DFT results

- w-AlN, Mn substituting for Al, charge +1, spin 3/2, about Cs symmetry, nucleus: Al with 4 N at 1.87 to 1.94 Å, 3.11 Å from the atom with the most spin, mean of 2 alike: hybrid DFT (HSE06) (remark: the isotropic part lacks core polarization) isotropic ²⁷Al hyperfine coupling a 6.43 MHz, axial ²⁷Al hyperfine coupling b (A∥ = a + 2b) 0.91 MHz
- corundum (Al₂O₃), Ca substituting for Al, charge +1, spin 1, about C1 symmetry, nucleus: Al with 6 O at 1.85 to 1.97 Å, 1.87 Å from the atom with the most spin: DD-PBE0 on HSE06 geometries (remark: the isotropic part lacks core polarization) isotropic ²⁷Al hyperfine coupling a -6.19 MHz, axial ²⁷Al hyperfine coupling b (A∥ = a + 2b) 0.36 MHz